Relaxed structures from a DFT study of Pt(MeCp)Me3 adsorbed on hydroxylated β-Ga2O3(010), with 5.8 terminal OH and 5.8 bridging OH per nm²

They can include metastable forms and reference structures, such as a clean host or a free molecule. Learned potentials proposed many of the starting structures, and made any amorphous part.

A slab (C9Ga48H48O88Pt), relaxed in r2SCAN+rVV10 with the first 64 atoms held:
194
Lattice="11.595 0 0 -2.9132 11.8541 0 0 0 33" pbc="T T F"
H 0.086 2.013 5
H 5.877 2.017 5.003
H 3.481 5.823 5.08
H 9.279 5.826 5.08
H 0.776 6.104 5.14
H 6.575 6.106 5.142
H 3.143 9.469 5.338
H 8.938 9.467 5.337
O 2.661 6.245 5.365
O 8.458 6.245 5.366
O -0.102 5.953 5.536
O 5.697 5.956 5.538
O 2.764 10.25 5.752
O 8.56 10.249 5.751
O -0.211 1.915 5.909
O 5.583 1.913 5.912
H -0.789 7.461 6.334
H 5.008 7.463 6.335
H 4.661 0.448 6.402
H 10.461 0.448 6.402
H -1.98 11.414 6.382
H 3.818 11.414 6.382
H 4.384 3.201 6.571
H 10.173 3.206 6.567
Ga 0.117 4.928 7.009
Ga 5.914 4.929 7.009
Ga 2.827 6.977 6.999
Ga 8.624 6.977 7
O 1.466 0.061 7.066
O 7.263 0.061 7.067
O -1.32 7.886 7.054
O 4.476 7.888 7.054
O 1.3 11.826 7.138
O 7.098 11.827 7.137
O 1.547 3.789 7.156
O 7.344 3.789 7.156
O 4.306 3.982 7.152
O 10.102 3.982 7.155
O 1.374 8.075 7.207
O 7.172 8.075 7.207
Ga 1.709 9.922 7.244
Ga 7.506 9.922 7.244
Ga 1.116 1.959 7.26
Ga 6.912 1.959 7.261
Ga 2.921 4.041 8.534
Ga 8.717 4.042 8.535
Ga 4.236 1.048 8.644
Ga 10.034 1.049 8.644
O 2.686 2.036 8.598
O 8.483 2.036 8.598
O 0.06 5.902 8.586
O 5.857 5.903 8.587
O 2.857 5.961 8.554
O 8.654 5.961 8.554
Ga -0.029 7.827 8.558
Ga 5.768 7.827 8.558
O 0.17 9.835 8.603
O 5.967 9.835 8.604
Ga -1.381 10.825 8.586
Ga 4.416 10.825 8.587
O 2.834 9.941 8.747
O 8.632 9.941 8.747
O 0.025 1.931 8.768
O 5.823 1.93 8.769
O 4.15 3.977 10.047
O -1.294 7.879 10.039
O 4.503 7.88 10.04
O 1.54 3.847 10.133
O 7.339 3.849 10.136
O 9.944 3.98 10.052
Ga -0.038 4.836 10.067
Ga 5.762 4.837 10.068
Ga 2.897 7.002 10.073
Ga 8.694 7 10.075
O 1.33 8.013 10.137
O 7.127 8.013 10.14
O 4.276 0.049 10.187
O 10.073 0.048 10.188
Ga 1.329 1.868 10.221
Ga 7.128 1.871 10.222
Ga 1.55 9.993 10.211
Ga 7.348 9.992 10.212
O -1.403 11.814 10.157
O 4.397 11.815 10.158
Ga 2.983 4.04 11.56
Ga 8.781 4.043 11.574
O 0.047 5.9 11.568
O 5.844 5.902 11.569
O 2.814 5.957 11.591
O 8.61 5.962 11.597
Ga -0.126 7.817 11.562
Ga 5.67 7.818 11.563
O 0.092 9.799 11.641
O 5.888 9.799 11.65
Ga 4.354 1.068 11.728
Ga 10.148 1.066 11.731
O 0.17 1.923 11.744
O 5.97 1.927 11.745
O 2.775 2.059 11.658
O 8.572 2.061 11.66
O 2.712 9.94 11.741
O 8.506 9.935 11.744
Ga -1.477 10.809 11.711
Ga 4.321 10.817 11.716
O 4.284 4.009 13.003
O 10.08 4.008 13.014
O 4.383 7.846 13.019
O -1.409 7.851 13.021
Ga 0.074 4.89 13.086
Ga 5.875 4.891 13.086
Ga 2.8 6.957 13.134
Ga 8.604 6.962 13.14
O 4.268 0.028 13.242
O 10.062 0.025 13.246
O 1.63 3.904 13.175
O 7.431 3.913 13.186
O 1.249 7.947 13.151
O 7.043 7.943 13.168
Ga 1.447 9.957 13.222
Ga 7.241 9.955 13.229
Ga 1.404 1.888 13.262
Ga 7.208 1.903 13.265
O -1.438 11.822 13.263
O 4.359 11.831 13.268
Ga 3.186 3.988 14.511
Ga -0.279 7.85 14.524
Ga 5.5 7.853 14.527
O 2.782 2.152 14.632
O 8.593 2.157 14.625
Ga 9.018 3.993 14.557
O 0.118 5.959 14.597
O 5.897 5.952 14.613
O 0.048 9.699 14.574
O 5.837 9.699 14.59
O 0.031 1.947 14.657
O 5.816 1.966 14.655
O 2.853 5.89 14.672
O 8.677 5.898 14.68
O 2.743 9.876 14.732
O 8.536 9.885 14.736
Ga 4.21 1.012 14.809
Ga 10.015 1.012 14.812
Ga -1.405 10.791 14.804
Ga 4.385 10.8 14.81
H -0.072 2.755 15.204
H 5.699 2.772 15.195
H -0.314 5.46 15.333
H 5.391 5.476 15.315
H 3.379 6.387 15.361
H 9.205 6.395 15.364
H 2.2 10.292 15.445
H 8.004 10.29 15.462
O 10.418 4.04 15.835
O 4.517 4.054 15.843
O -1.298 7.546 16.043
O 4.455 7.521 16.031
H 6.887 4.247 16.214
O 1.521 11.808 16.259
O 7.295 11.837 16.286
H 4.054 8.3 16.428
O -1.235 11.499 16.449
O 4.498 11.551 16.445
H -1.599 8.344 16.486
H 6.538 -0.001 16.734
H 0.875 0.099 16.73
H 10.121 3.968 16.749
H 0.65 11.661 16.67
H 6.423 11.671 16.68
H 4.294 3.956 16.775
C 7.474 4.14 17.112
H 7.912 1.945 17.204
H 8.15 7.139 17.159
H 6.443 6.767 17.407
C 8.004 2.924 17.653
H 4.864 1.992 17.812
C 7.441 6.651 17.832
C 7.803 5.215 18.006
H 4.672 5.516 18.297
H 7.471 7.177 18.787
C 5.066 2.141 18.875
C 8.661 3.239 18.868
Pt 6.383 3.702 19.111
C 8.53 4.653 19.087
C 4.772 4.975 19.243
H 5.527 1.232 19.266
H 4.127 2.313 19.4
H 9.174 2.539 19.51
H 3.842 4.448 19.462
H 8.922 5.206 19.927
H 4.955 5.7 20.038
C 6.049 3.392 21.12
H 4.984 3.35 21.344
H 6.514 2.45 21.415
H 6.499 4.215 21.677

A slab (C9Ga48H48O88Pt), relaxed in r2SCAN+rVV10 with the first 64 atoms held:
194
Lattice="11.595 0 0 -2.9132 11.8541 0 0 0 33" pbc="T T F"
H 0.086 2.013 5
H 5.877 2.017 5.003
H 3.481 5.823 5.08
H 9.279 5.826 5.08
H 0.776 6.104 5.14
H 6.575 6.106 5.142
H 3.143 9.469 5.338
H 8.938 9.467 5.337
O 2.661 6.245 5.365
O 8.458 6.245 5.366
O -0.102 5.953 5.536
O 5.697 5.956 5.538
O 2.764 10.25 5.752
O 8.56 10.249 5.751
O -0.211 1.915 5.909
O 5.583 1.913 5.912
H -0.789 7.461 6.334
H 5.008 7.463 6.335
H 4.661 0.448 6.402
H 10.461 0.448 6.402
H -1.98 11.414 6.382
H 3.818 11.414 6.382
H 4.384 3.201 6.571
H 10.173 3.206 6.567
Ga 0.117 4.928 7.009
Ga 5.914 4.929 7.009
Ga 2.827 6.977 6.999
Ga 8.624 6.977 7
O 1.466 0.061 7.066
O 7.263 0.061 7.067
O -1.32 7.886 7.054
O 4.476 7.888 7.054
O 1.3 11.826 7.138
O 7.098 11.827 7.137
O 1.547 3.789 7.156
O 7.344 3.789 7.156
O 4.306 3.982 7.152
O 10.102 3.982 7.155
O 1.374 8.075 7.207
O 7.172 8.075 7.207
Ga 1.709 9.922 7.244
Ga 7.506 9.922 7.244
Ga 1.116 1.959 7.26
Ga 6.912 1.959 7.261
Ga 2.921 4.041 8.534
Ga 8.717 4.042 8.535
Ga 4.236 1.048 8.644
Ga 10.034 1.049 8.644
O 2.686 2.036 8.598
O 8.483 2.036 8.598
O 0.06 5.902 8.586
O 5.857 5.903 8.587
O 2.857 5.961 8.554
O 8.654 5.961 8.554
Ga -0.029 7.827 8.558
Ga 5.768 7.827 8.558
O 0.17 9.835 8.603
O 5.967 9.835 8.604
Ga -1.381 10.825 8.586
Ga 4.416 10.825 8.587
O 2.834 9.941 8.747
O 8.632 9.941 8.747
O 0.025 1.931 8.768
O 5.823 1.93 8.769
O 4.15 3.977 10.046
O -1.294 7.878 10.039
O 4.504 7.88 10.04
O 1.54 3.847 10.133
O 7.339 3.849 10.136
O 9.944 3.98 10.052
Ga -0.038 4.836 10.067
Ga 5.762 4.837 10.068
Ga 2.897 7.002 10.073
Ga 8.694 7 10.075
O 1.33 8.013 10.137
O 7.127 8.013 10.14
O 4.276 0.049 10.187
O 10.073 0.048 10.188
Ga 1.328 1.868 10.221
Ga 7.128 1.871 10.222
Ga 1.55 9.993 10.21
Ga 7.347 9.992 10.212
O -1.403 11.814 10.157
O 4.397 11.815 10.158
Ga 2.983 4.04 11.559
Ga 8.781 4.043 11.574
O 0.046 5.899 11.568
O 5.844 5.902 11.569
O 2.813 5.958 11.591
O 8.61 5.962 11.597
Ga -0.126 7.817 11.562
Ga 5.67 7.818 11.563
O 0.092 9.799 11.641
O 5.888 9.799 11.65
Ga 4.354 1.069 11.728
Ga 10.148 1.066 11.731
O 0.17 1.923 11.744
O 5.97 1.927 11.745
O 2.774 2.059 11.658
O 8.571 2.061 11.661
O 2.712 9.939 11.74
O 8.506 9.935 11.744
Ga -1.477 10.809 11.711
Ga 4.321 10.817 11.716
O 4.283 4.009 13.002
O 10.079 4.008 13.015
O 4.384 7.846 13.02
O -1.409 7.85 13.021
Ga 0.073 4.889 13.087
Ga 5.874 4.89 13.086
Ga 2.801 6.957 13.134
Ga 8.604 6.963 13.14
O 4.267 0.028 13.242
O 10.062 0.025 13.246
O 1.629 3.903 13.175
O 7.431 3.913 13.187
O 1.249 7.945 13.151
O 7.043 7.943 13.167
Ga 1.446 9.957 13.221
Ga 7.241 9.956 13.229
Ga 1.403 1.888 13.262
Ga 7.206 1.902 13.266
O -1.438 11.822 13.262
O 4.358 11.831 13.269
Ga 3.185 3.987 14.51
Ga -0.278 7.85 14.523
Ga 5.501 7.853 14.527
O 2.782 2.151 14.633
O 8.591 2.156 14.626
Ga 9.015 3.992 14.557
O 0.116 5.957 14.599
O 5.897 5.952 14.612
O 0.048 9.699 14.572
O 5.837 9.7 14.588
O 0.029 1.947 14.658
O 5.814 1.967 14.655
O 2.853 5.89 14.672
O 8.676 5.899 14.68
O 2.742 9.872 14.729
O 8.536 9.885 14.736
Ga 4.21 1.011 14.809
Ga 10.013 1.012 14.813
Ga -1.406 10.79 14.804
Ga 4.384 10.797 14.81
H -0.07 2.752 15.208
H 5.69 2.779 15.187
H -0.317 5.46 15.335
H 5.392 5.476 15.315
H 3.379 6.385 15.363
H 9.203 6.394 15.364
H 2.2 10.287 15.443
H 8.003 10.289 15.461
O 10.408 4.039 15.841
O 4.52 4.057 15.837
O -1.294 7.55 16.044
O 4.462 7.52 16.034
H 6.903 4.276 16.205
O 1.522 11.805 16.257
O 7.293 11.836 16.286
H 4.07 8.299 16.439
O -1.234 11.497 16.449
O 4.493 11.544 16.447
H -1.59 8.352 16.485
H 0.876 0.098 16.731
H 0.651 11.659 16.669
H 6.421 11.672 16.682
H 3.616 11.835 16.737
H 4.309 3.928 16.768
H 10.105 3.968 16.753
C 7.463 4.145 17.118
H 7.837 1.937 17.206
H 8.231 7.125 17.213
H 6.504 6.797 17.393
H 4.904 1.971 17.747
C 7.942 2.912 17.665
C 7.484 6.651 17.853
C 7.798 5.205 18.027
H 4.633 5.584 18.235
C 4.914 2.255 18.801
H 7.491 7.168 18.813
C 8.575 3.199 18.899
H 3.912 2.562 19.104
Pt 6.304 3.745 19.087
C 8.479 4.615 19.124
C 4.767 5.108 19.21
H 5.201 1.379 19.385
H 3.828 4.649 19.524
H 9.047 2.48 19.55
H 5.041 5.875 19.937
H 8.866 5.15 19.978
C 5.905 3.428 21.083
H 4.836 3.322 21.261
H 6.412 2.516 21.4
H 6.281 4.276 21.656

A slab (C9Ga48H48O88Pt), relaxed in r2SCAN+rVV10 with the first 64 atoms held:
194
Lattice="11.595 0 0 -2.9132 11.8541 0 0 0 33" pbc="T T F"
H 0.086 2.013 5
H 5.877 2.017 5.003
H 3.481 5.823 5.08
H 9.279 5.826 5.08
H 0.776 6.104 5.14
H 6.575 6.106 5.142
H 3.143 9.469 5.338
H 8.938 9.467 5.337
O 2.661 6.245 5.365
O 8.458 6.245 5.366
O -0.102 5.953 5.536
O 5.697 5.956 5.538
O 2.764 10.25 5.752
O 8.56 10.249 5.751
O -0.211 1.915 5.909
O 5.583 1.913 5.912
H -0.789 7.461 6.334
H 5.008 7.463 6.335
H 4.661 0.448 6.402
H 10.461 0.448 6.402
H -1.98 11.414 6.382
H 3.818 11.414 6.382
H 4.384 3.201 6.571
H 10.173 3.206 6.567
Ga 0.117 4.928 7.009
Ga 5.914 4.929 7.009
Ga 2.827 6.977 6.999
Ga 8.624 6.977 7
O 1.466 0.061 7.066
O 7.263 0.061 7.067
O -1.32 7.886 7.054
O 4.476 7.888 7.054
O 1.3 11.826 7.138
O 7.098 11.827 7.137
O 1.547 3.789 7.156
O 7.344 3.789 7.156
O 4.306 3.982 7.152
O 10.102 3.982 7.155
O 1.374 8.075 7.207
O 7.172 8.075 7.207
Ga 1.709 9.922 7.244
Ga 7.506 9.922 7.244
Ga 1.116 1.959 7.26
Ga 6.912 1.959 7.261
Ga 2.921 4.041 8.534
Ga 8.717 4.042 8.535
Ga 4.236 1.048 8.644
Ga 10.034 1.049 8.644
O 2.686 2.036 8.598
O 8.483 2.036 8.598
O 0.06 5.902 8.586
O 5.857 5.903 8.587
O 2.857 5.961 8.554
O 8.654 5.961 8.554
Ga -0.029 7.827 8.558
Ga 5.768 7.827 8.558
O 0.17 9.835 8.603
O 5.967 9.835 8.604
Ga -1.381 10.825 8.586
Ga 4.416 10.825 8.587
O 2.834 9.941 8.747
O 8.632 9.941 8.747
O 0.025 1.931 8.768
O 5.823 1.93 8.769
O 4.15 3.977 10.047
O -1.294 7.878 10.039
O 4.503 7.88 10.039
O 1.54 3.847 10.133
O 7.339 3.849 10.136
O 9.944 3.98 10.052
Ga -0.038 4.836 10.067
Ga 5.762 4.837 10.068
Ga 2.897 7.002 10.073
Ga 8.694 7 10.075
O 1.33 8.013 10.137
O 7.127 8.013 10.14
O 4.276 0.049 10.187
O 10.073 0.048 10.188
Ga 1.328 1.868 10.221
Ga 7.128 1.871 10.222
Ga 1.55 9.993 10.211
Ga 7.347 9.992 10.212
O -1.403 11.814 10.157
O 4.397 11.815 10.158
Ga 2.983 4.04 11.56
Ga 8.781 4.043 11.574
O 0.046 5.9 11.568
O 5.843 5.902 11.569
O 2.813 5.958 11.591
O 8.61 5.962 11.597
Ga -0.126 7.817 11.562
Ga 5.67 7.818 11.563
O 0.092 9.799 11.641
O 5.888 9.799 11.65
Ga 4.354 1.068 11.728
Ga 10.148 1.066 11.731
O 0.17 1.923 11.744
O 5.97 1.927 11.745
O 2.774 2.059 11.658
O 8.571 2.062 11.66
O 2.711 9.94 11.741
O 8.506 9.935 11.744
Ga -1.478 10.809 11.711
Ga 4.321 10.817 11.716
O 4.284 4.009 13.003
O 10.079 4.008 13.014
O 4.383 7.846 13.019
O -1.409 7.851 13.021
Ga 0.073 4.889 13.087
Ga 5.874 4.891 13.086
Ga 2.8 6.957 13.134
Ga 8.603 6.962 13.139
O 4.267 0.028 13.242
O 10.062 0.025 13.246
O 1.629 3.904 13.175
O 7.431 3.913 13.187
O 1.249 7.946 13.151
O 7.042 7.943 13.168
Ga 1.446 9.957 13.222
Ga 7.24 9.956 13.229
Ga 1.403 1.888 13.262
Ga 7.207 1.903 13.265
O -1.438 11.822 13.263
O 4.358 11.831 13.268
Ga 3.185 3.988 14.51
Ga -0.28 7.85 14.524
Ga 5.499 7.853 14.527
O 2.781 2.152 14.632
O 8.592 2.157 14.625
Ga 9.016 3.993 14.557
O 0.117 5.959 14.597
O 5.896 5.952 14.612
O 0.048 9.699 14.573
O 5.836 9.7 14.589
O 0.03 1.947 14.657
O 5.815 1.966 14.655
O 2.852 5.89 14.672
O 8.676 5.899 14.68
O 2.742 9.875 14.732
O 8.535 9.885 14.736
Ga 4.209 1.012 14.809
Ga 10.014 1.012 14.813
Ga -1.406 10.791 14.804
Ga 4.384 10.799 14.81
H -0.071 2.754 15.205
H 5.697 2.773 15.194
H -0.316 5.46 15.333
H 5.389 5.475 15.314
H 3.378 6.388 15.361
H 9.204 6.395 15.364
H 2.199 10.292 15.445
H 8.003 10.29 15.461
O 10.414 4.04 15.837
O 4.517 4.055 15.841
O -1.299 7.546 16.043
O 4.455 7.521 16.032
H 6.89 4.258 16.208
O 1.52 11.807 16.257
O 7.294 11.837 16.286
H 4.054 8.3 16.428
O -1.236 11.499 16.448
O 4.496 11.551 16.445
H -1.599 8.345 16.485
H 0.874 0.099 16.73
H 0.649 11.66 16.669
H 6.422 11.671 16.681
H 3.622 11.851 16.734
H 4.297 3.959 16.773
H 10.115 3.97 16.75
C 7.468 4.145 17.112
H 7.893 1.948 17.205
H 8.161 7.141 17.167
H 6.449 6.779 17.402
C 7.986 2.926 17.656
H 4.853 1.996 17.792
C 7.444 6.656 17.834
C 7.794 5.218 18.01
H 4.665 5.541 18.271
H 7.47 7.181 18.79
C 5.032 2.159 18.857
C 8.633 3.235 18.878
Pt 6.355 3.714 19.101
C 8.508 4.65 19.096
C 4.752 4.999 19.217
H 5.477 1.252 19.271
H 4.082 2.345 19.359
H 3.816 4.478 19.426
H 9.136 2.532 19.523
H 8.896 5.2 19.941
H 4.933 5.722 20.015
C 6 3.411 21.108
H 4.932 3.362 21.318
H 6.468 2.475 21.413
H 6.436 4.241 21.665

A slab (C9Ga48H48O88Pt), relaxed in r2SCAN+rVV10 with the first 64 atoms held:
194
Lattice="11.595 0 0 -2.9132 11.8541 0 0 0 33" pbc="T T F"
H 0.086 2.013 5
H 5.877 2.017 5.003
H 3.481 5.823 5.08
H 9.279 5.826 5.08
H 0.776 6.104 5.14
H 6.575 6.106 5.142
H 3.143 9.469 5.338
H 8.938 9.467 5.337
O 2.661 6.245 5.365
O 8.458 6.245 5.366
O -0.102 5.953 5.536
O 5.697 5.956 5.538
O 2.764 10.25 5.752
O 8.56 10.249 5.751
O -0.211 1.915 5.909
O 5.583 1.913 5.912
H -0.789 7.461 6.334
H 5.008 7.463 6.335
H 4.661 0.448 6.402
H 10.461 0.448 6.402
H -1.98 11.414 6.382
H 3.818 11.414 6.382
H 4.384 3.201 6.571
H 10.173 3.206 6.567
Ga 0.117 4.928 7.009
Ga 5.914 4.929 7.009
Ga 2.827 6.977 6.999
Ga 8.624 6.977 7
O 1.466 0.061 7.066
O 7.263 0.061 7.067
O -1.32 7.886 7.054
O 4.476 7.888 7.054
O 1.3 11.826 7.138
O 7.098 11.827 7.137
O 1.547 3.789 7.156
O 7.344 3.789 7.156
O 4.306 3.982 7.152
O 10.102 3.982 7.155
O 1.374 8.075 7.207
O 7.172 8.075 7.207
Ga 1.709 9.922 7.244
Ga 7.506 9.922 7.244
Ga 1.116 1.959 7.26
Ga 6.912 1.959 7.261
Ga 2.921 4.041 8.534
Ga 8.717 4.042 8.535
Ga 4.236 1.048 8.644
Ga 10.034 1.049 8.644
O 2.686 2.036 8.598
O 8.483 2.036 8.598
O 0.06 5.902 8.586
O 5.857 5.903 8.587
O 2.857 5.961 8.554
O 8.654 5.961 8.554
Ga -0.029 7.827 8.558
Ga 5.768 7.827 8.558
O 0.17 9.835 8.603
O 5.967 9.835 8.604
Ga -1.381 10.825 8.586
Ga 4.416 10.825 8.587
O 2.834 9.941 8.747
O 8.632 9.941 8.747
O 0.025 1.931 8.768
O 5.823 1.93 8.769
O 4.152 3.983 10.047
O 9.946 3.982 10.048
O -1.292 7.88 10.039
O 4.506 7.878 10.047
O 1.544 3.847 10.134
O 7.337 3.853 10.133
Ga -0.034 4.836 10.067
Ga 5.762 4.849 10.08
Ga 2.898 7 10.073
Ga 8.695 7.005 10.072
O 1.33 8.011 10.137
O 7.127 8.013 10.142
O 4.278 0.044 10.185
O 10.071 0.049 10.189
Ga 1.33 1.869 10.22
Ga 7.127 1.874 10.217
Ga 1.547 9.988 10.209
Ga 7.347 9.991 10.212
O -1.401 11.813 10.156
O 4.394 11.818 10.152
O 8.572 2.064 11.649
Ga 2.992 4.04 11.566
Ga 8.778 4.052 11.562
O 0.053 5.897 11.569
O 5.842 5.903 11.591
O 2.824 5.962 11.595
O 8.611 5.969 11.594
Ga -0.127 7.814 11.565
Ga 5.671 7.817 11.577
O 0.091 9.8 11.644
O 5.892 9.797 11.648
Ga 4.352 1.059 11.727
Ga 10.152 1.07 11.729
O 0.177 1.922 11.745
O 5.963 1.931 11.745
O 2.779 2.054 11.652
O 2.709 9.93 11.74
O 8.503 9.94 11.745
Ga -1.479 10.81 11.711
Ga 4.32 10.805 11.697
O 4.296 3.986 13.003
O 10.084 4.008 13.001
O -1.414 7.849 13.017
O 4.387 7.864 13.046
Ga 0.084 4.879 13.084
Ga 5.87 4.893 13.12
Ga 2.804 6.973 13.13
Ga 8.596 6.965 13.141
O 4.286 0.024 13.248
Ga 7.212 1.905 13.232
O 1.642 3.897 13.173
O 7.432 3.917 13.162
O 1.242 7.947 13.153
O 7.037 7.949 13.18
Ga 1.441 9.951 13.222
Ga 7.239 9.97 13.23
O 4.38 11.828 13.232
O 10.074 0.042 13.253
Ga 1.431 1.888 13.255
O -1.423 11.822 13.262
Ga 3.206 3.99 14.527
Ga 8.995 4.002 14.516
Ga -0.3 7.845 14.53
O 0.049 1.968 14.648
O 2.83 2.146 14.613
O 8.586 2.165 14.611
O 0.096 5.947 14.597
O 2.827 5.895 14.648
O 5.856 5.952 14.644
Ga 5.514 7.857 14.552
O 0.053 9.691 14.586
O 5.836 9.716 14.595
O 5.899 1.954 14.746
O 8.635 5.894 14.678
O 2.763 9.866 14.733
O 8.552 9.887 14.711
Ga 4.255 1.016 14.815
Ga 10.025 1.042 14.814
Ga -1.395 10.799 14.811
Ga 4.389 10.814 14.781
H 0.006 2.736 15.245
H 5.341 5.449 15.34
H -0.362 5.458 15.322
H 6.467 1.553 15.444
H 3.327 6.327 15.379
H 9.172 6.4 15.362
H 2.214 10.236 15.463
H 8.021 10.213 15.468
O 10.317 4.043 15.866
O 4.317 4.272 15.981
O -1.357 7.496 16.012
O 4.446 7.606 16.091
O 7.316 0.044 16.243
H 4.821 3.498 16.247
H 3.719 8.24 16.225
O 10.202 0.032 16.297
H 7.293 7.872 16.303
O 1.511 11.842 16.292
O -1.24 11.518 16.447
H -1.734 8.253 16.471
H 0.858 0.089 16.742
H 0.625 11.701 16.676
H 6.418 11.785 16.712
H 10.02 4.092 16.779
H 1.218 8.339 16.841
H 3.623 11.72 16.787
H 6.749 5.741 16.987
H 7.084 9.399 17.213
H 0.892 5.761 17.277
C 7.131 8.311 17.299
H 2.491 5.023 17.486
C 1.972 8.23 17.611
C 1.747 5.68 17.949
H 7.991 8.027 17.91
H 2.634 10.326 17.939
C 6.274 5.853 17.963
H 5.458 5.138 18.073
C 2.319 7.026 18.241
Pt 5.376 7.688 18.16
C 2.731 9.275 18.174
H 7.016 5.712 18.748
H 1.414 5.186 18.866
C 3.323 7.309 19.207
C 3.566 8.733 19.176
H 3.59 6.643 20.016
H 7.205 7.391 20.023
C 6.255 7.924 19.969
H 4.043 9.308 19.955
H 6.447 8.989 20.117
H 5.6 7.565 20.764
